First-principles data

Within LC-ωPBE-D3(BJ)/SMD//B3LYP-D4, the HCl-induced splitting of the Si–N bond in a water-solvated silicon nitride cluster (Si(OH)3-NHSiH3) (direct mechanism without adduct formation, not the lowest-energy route found, 3 extra explicit waters, 1 mol L⁻¹ pre-associated etchant) (remark: this method missed its lab check; ωB97M-V's Si-N barriers are far below those from measured etch rates) is found to have a Δ‡G at 25 °C (greatest increase from the reactants or any preceding local minimum) of 52.7 kJ/mol. the H2SO4-induced splitting of the Si–N bond in a water-solvated silicon nitride cluster (Si(NHSiH3)2F-NHSiH3) (associative route in 1 M pre-associated etchant with 3 extra explicit solvent waters) was studied in r²SCAN-D4/SMD//B3LYP-D4 (remark: this method missed its lab check; another path, with a much lower barrier, may be taken instead; ωB97M-V's Si-N barriers are far below those from measured etch rates), where its Δ‡G at 25 °C (greatest increase from the reactants or any preceding local minimum) equals 26.0 kJ/mol and its log10 of the Eyring rate constant per bond (s⁻¹) at 25 °C and 1 M preassociated etchant equals 8.2. Within LC-ωPBE-D3(BJ)/SMD//B3LYP-D4, the aqueous cleavage of the Si-C bond of SiF3-CH3 (a cluster model of a low-k organosilicate) by water (no further explicit waters, etchant at 1 mol/L, direct path with no adduct) (remark: this method missed its lab check) is found to have a Δ‡G at 25 °C (greatest increase from the reactants or any preceding local minimum) of 192.5 kJ/mol and a log10 of the Eyring rate constant per bond (s⁻¹) in pure water at 25 °C of -20.9. Within PBE0-D3(BJ)/SMD//B3LYP-D4, the aqueous oxidation of the Si-H bond of SiH(SiH3)2-H (a cluster model of silicon) by H2O2 with F⁻ (nonconcerted oxidation, 3 additional explicit H₂O, 1 M preformed etchant complex) (remark: this method missed its lab check) is found to have a Δ‡G at 25 °C (greatest increase from the reactants or any preceding local minimum) of 109.5 kJ/mol and a log10 of the Eyring rate constant per bond (s⁻¹) at 25 °C and 1 M preassociated etchant of -6.4. H2SO4-assisted hydrolysis of the Si–N bond in the silicon nitride cluster model Si(NH2)2F-NHSiH3 in aqueous solution (associative route in 1 M pre-associated etchant with 3 extra explicit solvent waters) was studied in LC-ωPBE-D3(BJ)/SMD//B3LYP-D4 (remark: this method missed its lab check; probably overstates the barrier, as another protonated group would leave first; ωB97M-V's Si-N barriers are far below those from measured etch rates), where its Δ‡G at 25 °C (greatest increase from the reactants or any preceding local minimum) equals 74.1 kJ/mol and its log10 of the Eyring rate constant per bond (s⁻¹) at 25 °C and 1 M preassociated etchant equals -0.2. the aqueous cleavage of the Ge-H bond of Ge(GeH3)2(SiH3)-H (a cluster model of SiGe) by HF2⁻ (3 further explicit waters, etchant at 1 mol/L, direct path with no adduct) was studied in r²SCAN-D4/SMD//B3LYP-D4 (remark: this method missed its lab check; ωB97M-V's barriers for Ge and SiGe are far above those from measured etch rates), where its Δ‡G at 25 °C (greatest increase from the reactants or any preceding local minimum) equals 122.6 kJ/mol and its decadic logarithm of the Eyring–Polanyi rate per bond in s⁻¹ at 25 °C with etchant at 1 mol dm⁻³ equals -8.7. the Sc-O bond-breaking step in wet etching of Sc2O3 (modeled by the Sc(OH)F(H2O)-OSc(OH)2(H2O) cluster) by liquid water (hydrolysis in pure water, 3 additional explicit water molecules) was studied in PBE0-D3(BJ)/SMD//B3LYP-D4 (remark: this method missed its lab check; the metal has fewer neighbors than in many solids, so may react far more easily than its film; the metal may hold too few waters; ωB97M-V's barriers on metals are below measured ones; forms with a further bridge, which can be much lower, were left out), where its Δ‡G at 25 °C (greatest increase from the reactants or any preceding local minimum) equals 36.1 kJ/mol and its log10 of the Eyring rate constant per bond (s⁻¹) in pure water at 25 °C equals 6.5. Within LC-ωPBE-D3(BJ)/SMD//B3LYP-D4, Ge–H bond rupture by H2O attack on the Ge model cluster GeH(GeH3)F–H in liquid water (microsolvated by 3 additional waters, in pure water, direct adduct-free channel, not the lowest channel located) (remark: this method missed its lab check; ωB97M-V's barriers for Ge and SiGe are far above those from measured etch rates) is found to have a Δ‡G at 25 °C (greatest increase from the reactants or any preceding local minimum) of 144.9 kJ/mol. Within PBE0-D3(BJ)/SMD//B3LYP-D4, aqueous Si-Cl bond hydrolysis in the halogen-etched Si model cluster SiH(SiH3)2-Cl (microsolvated by 3 additional waters, in pure water, direct adduct-free channel, not the lowest channel located) (remark: this method missed its lab check) is found to have a Δ‡G at 25 °C (greatest increase from the reactants or any preceding local minimum) of 36.2 kJ/mol. the Ge-Te bond-breaking step in wet etching of GeTe (modeled by the GeH2(OH)-TeGeH3 cluster) by liquid water (microsolvated by 3 additional waters, in pure water, direct adduct-free channel) was studied in r²SCAN-D4/SMD//B3LYP-D4 (remark: this method missed its lab check), where its Δ‡G at 25 °C (greatest increase from the reactants or any preceding local minimum) equals 55.9 kJ/mol and its log10 of the Eyring rate constant per bond (s⁻¹) in pure water at 25 °C equals 3.0. the aqueous cleavage of the Si-O bond of Si(OH)3-OSiH3 (a cluster model of SiO2) by water (helped by NH4⁺) (3 further explicit waters, etchant at 1 mol/L, an alternative to the lowest path found, associative path) was studied in ωB97M-V/SMD//B3LYP-D4 (remark: this method missed its lab check), where its Δ‡G at 25 °C (greatest increase from the reactants or any preceding local minimum) equals 86.5 kJ/mol. Within ωB97M-V/SMD//B3LYP-D4, the aqueous cleavage of the Si-O bond of SiH-O at a corner of the cage Si4O6, whose other corners bear H (a cluster model of hydrogen silsesquioxane) by H3PO4 (associative pathway, 3 additional explicit waters, etchant concentration 1 mol/L) (remark: this method missed its lab check) is found to have a Δ‡G at 25 °C (greatest increase from the reactants or any preceding local minimum) of 44.5 kJ/mol, a decadic logarithm of the Eyring–Polanyi rate per bond in s⁻¹ at 25 °C with etchant at 1 mol dm⁻³ of 5.0 and a log10 of the bimolecular Eyring rate constant per bond (L mol⁻¹ s⁻¹, 25 °C, dilute limit) of 5.0. the Si–Si bond-breaking reaction in H2O solution between the OH⁻ anion and the SiH-Si backbond of the H-saturated Si9 single-dimer cluster representing the Si(100) surface (associative pathway, 3 additional explicit waters, etchant concentration 1 mol/L) was studied in ωB97M-V/C-PCM//B3LYP-D4 (remark: this method missed its lab check), where its Δ‡G at 25 °C (greatest increase from the reactants or any preceding local minimum) equals 44.6 kJ/mol and its decadic logarithm of the Eyring–Polanyi rate per bond in s⁻¹ at 25 °C with etchant at 1 mol dm⁻³ equals 5.0. Si–O bond cleavage in SiF3-OSiF3 (a cluster model of SiO2) by OH⁻ in aqueous solution (associative pathway, 3 additional explicit waters, etchant concentration 1 mol/L) was studied in ωB97M-V/SMD//B3LYP-D4 (remark: this method missed its lab check), where its Δ‡G at 25 °C (greatest increase from the reactants or any preceding local minimum) equals 48.6 kJ/mol and its decadic logarithm of the Eyring–Polanyi rate per bond in s⁻¹ at 25 °C with etchant at 1 mol dm⁻³ equals 4.3. Si–O bond cleavage in Si(OSiH3)(OH)2-OSiH3 (a cluster model of SiO2) by HF in aqueous solution (1 further explicit water, etchant at 1 mol/L, associative path) was studied in ωB97M-V/SMD//B3LYP-D4 (remark: this method missed its lab check), where its Δ‡G at 25 °C (greatest increase from the reactants or any preceding local minimum) equals 77.7 kJ/mol, its decadic logarithm of the Eyring–Polanyi rate per bond in s⁻¹ at 25 °C with etchant at 1 mol dm⁻³ equals -0.8 and its log10 of the bimolecular Eyring rate constant per bond (L mol⁻¹ s⁻¹, 25 °C, dilute limit) equals -0.8. Within PBE0-D3(BJ)/SMD//B3LYP-D4, the aqueous cleavage of the Si-O bond of SiH2(OSiH3)-OSiH3 (a cluster model of hydrogen silsesquioxane) by water (helped by H3PO4) (3 further explicit waters, etchant at 1 mol/L, an alternative to the lowest path found, direct path with no adduct) (remark: this method missed its lab check) is found to have a Δ‡G at 25 °C (greatest increase from the reactants or any preceding local minimum) of 75.8 kJ/mol. the aqueous-phase reaction of HF with Si(OH)3-SiH3 (Si cluster model) that breaks the Si-Si bond (microsolvated by 6 extra waters, 1 mol/L etchant, associative route, not the most favorable path found) was studied in PBE0-D3(BJ)/SMD//B3LYP-D4 (remark: this method missed its lab check), where its Δ‡G at 25 °C (greatest increase from the reactants or any preceding local minimum) equals 75.2 kJ/mol. Within ωB97M-V/C-PCM//B3LYP-D4, HF/H3O⁺-mediated cleavage of the Hf–N bond in aqueous solution (oxidised hafnium nitride surface modelled as a Hf(OH)3-NHHf(OH)3 cluster) (pathway with the new ligand coordinating to the metal first, 3 additional explicit waters, preformed etchant complex at 1 mol/L) (remark: this method missed its lab check; rough, as its top isn't a saddle; the metal has fewer neighbors than in many solids, so may react far more easily than its film; the metal may hold too few waters; ωB97M-V's barriers on metals are below measured ones; forms with a further bridge, which can be much lower, were left out) is found to have a Δ‡G at 25 °C (greatest increase from the reactants or any preceding local minimum) of 78.8 kJ/mol and a log10 of the Eyring rate constant per bond (s⁻¹) at 25 °C and 1 M preassociated etchant of -1.0. Within PBE0-D3(BJ)/SMD//B3LYP-D4, Si(CH3)2(OH)–CH3 + OH⁻(aq) (Si–C cleavage, low-k SiCOH cluster model) (1 M etchant, +3 explicit H2O, direct reaction, no adduct formed) (remark: this method missed its lab check; B3LYP-D4 and ωB97M-V disagree, so the saddle may be misplaced) is found to have a Δ‡G at 25 °C (greatest increase from the reactants or any preceding local minimum) of 155.4 kJ/mol and a decadic logarithm of the Eyring–Polanyi rate per bond in s⁻¹ at 25 °C with etchant at 1 mol dm⁻³ of -14.4. Within LC-ωPBE-D3(BJ)/SMD//B3LYP-D4, the NH3-promoted aqueous-phase hydrolysis of the Ti-O linkage in the Ti(OH)3-OTi(OH)3 cluster representing TiO2 (with 3 extra water molecules treated explicitly, 1 mol L⁻¹ etchant, via hydrolysis) (remark: this method missed its lab check; the metal has fewer neighbors than in many solids, so may react far more easily than its film; the metal may hold too few waters; ωB97M-V's barriers on metals are below measured ones; forms with a further bridge, which can be much lower, were left out) is found to have a Δ‡G at 25 °C (greatest increase from the reactants or any preceding local minimum) of 41.4 kJ/mol and a decadic logarithm of the Eyring–Polanyi rate per bond in s⁻¹ at 25 °C with etchant at 1 mol dm⁻³ of 5.5. Within ωB97M-V/SMD//B3LYP-D4, the wet-etch reaction in which OH⁻(aq) breaks the Si-Si bond of silicon native oxide modeled as a SiH(OSiH3)2-SiH3 cluster (associative pathway, 3 additional explicit waters, etchant concentration 1 mol/L) (remark: this method missed its lab check; rough, as its top isn't a saddle) is found to have a Δ‡G at 25 °C (greatest increase from the reactants or any preceding local minimum) of 41.5 kJ/mol and a decadic logarithm of the Eyring–Polanyi rate per bond in s⁻¹ at 25 °C with etchant at 1 mol dm⁻³ of 5.5. the aqueous cleavage of the Si-Ge bond of Si(GeH3)3-GeH3 (a cluster model of SiGe) by HF (3 further explicit waters, etchant at 1 mol/L, associative path) was studied in r²SCAN-D4/SMD//B3LYP-D4 (remark: this method missed its lab check; rough, as its top isn't a saddle; ωB97M-V's barriers for Ge and SiGe are far above those from measured etch rates), where its Δ‡G at 25 °C (greatest increase from the reactants or any preceding local minimum) equals 125.3 kJ/mol and its decadic logarithm of the Eyring–Polanyi rate per bond in s⁻¹ at 25 °C with etchant at 1 mol dm⁻³ equals -9.2. Within LC-ωPBE-D3(BJ)/SMD//B3LYP-D4, the oxidation of the Si–C bond in SiF3-CH3 (a cluster model of a low-k organosilicate dielectric) by aqueous H2SO5 (nonconcerted oxidation, 3 additional explicit H₂O, 1 M preformed etchant complex) (remark: this method missed its lab check; B3LYP-D4 and ωB97M-V disagree, so the saddle may be misplaced) is found to have a Δ‡G at 25 °C (greatest increase from the reactants or any preceding local minimum) of 176.6 kJ/mol and a log10 of the Eyring rate constant per bond (s⁻¹) at 25 °C and 1 M preassociated etchant of -18.1. the aqueous cleavage of the Si-N bond of Si(NH2)(OH)2-N(SiH3)2 (a cluster model of silicon nitride) by HF with H3O⁺ (3 further explicit waters, etchant at 1 mol/L, its parts already together, associative path) was studied in LC-ωPBE-D3(BJ)/SMD//B3LYP-D4 (remark: this method missed its lab check; probably overstates the barrier, as another protonated group would leave first; ωB97M-V's Si-N barriers are far below those from measured etch rates), where its Δ‡G at 25 °C (greatest increase from the reactants or any preceding local minimum) equals 22.8 kJ/mol and its log10 of the Eyring rate constant per bond (s⁻¹) at 25 °C and 1 M preassociated etchant equals 8.8.